formula, symmetry, system, functional, remark, result
C6H4N3NaO3S, P21/c, -, r2SCAN+rVV10, -, layer thickness between outermost nuclei 16.00 Å; layer spacing in the crystal 17.64 Å; shortest contact between layers 2.98 Å
cementite-type Pd₃Si, -, -, DFT (r2SCAN), -, nearest neighbours (Pd–Si) 2.36 Å
RhCuGa2, Cmme, "(110) surface, ending in RhCuGa2 over RhCuGa2", DFT (r2SCAN), -, outer atoms move out from slab middle (Rh) -0.18 Å; outer atoms move out from slab middle (Cu) -0.06 Å
tetragonal perovskite TiBaO₃, -, missing Ba atom, r2SCAN with HSE06 band edges, "By its imaginary polar vibration the perfect crystal would distort at 0 K, and these numbers are for the undistorted form", transition level above valence band (+2/+1) 0.48 eV; transition level below conduction band (+2/+1) 2.83 eV
ordered ferroelectric ZrHfO₄, -, "interstitial N diffusion, +3 charge state", RPA+ on r2SCAN's orbitals, this method missed its lab check, migration barrier (along [1 -1 0]) 1.12 eV
Au₂AgCuMg₂Sc₂ (001), P4̄m2, "terminated by half a layer of AgAu, with ScMg beneath", DFT (r2SCAN), -, tensile surface stress averaged over directions 1.2 N/m
Sn₃CoMn₂ (001), Cmmm, "Mn₂CoSn-terminated, with 2 Sn beneath", DFT (r2SCAN), -, work function 4.45 eV
zinc-blende GaP, F-43m, N on P's site next to N on P's site, hybrid DFT (HSE06), -, net spin moment (charge 0) 0 μB; net spin moment (charge -1) 1 μB
Pt₂Ba₃, R3̄m, -, r2SCAN+rVV10, -, calculated band gap with spin-orbit coupling 0.00 eV
Au₀.₂₅Ta₀.₇₅, Im3̄m, randomly substituted solid solution, DFT (r2SCAN), -, mixing energy -2.9 meV/atom; interaction parameter -0.016 eV per shared site; density 17.31 g/cm³; volume above Vegard's law -1.1 %
Al₂TeSe₄ (100), I4/m, "terminated by 2 Se, with Al₂Te beneath", r2SCAN+rVV10, -, surface energy 0.36 J/m²
ZrCa₂O₄, Pbam, Ca-on-Zr antisite defect, r2SCAN with HSE06 band edges, further charges may be stable, unpaired electrons (charge -1) 1; unpaired electrons (charge -2) 0.00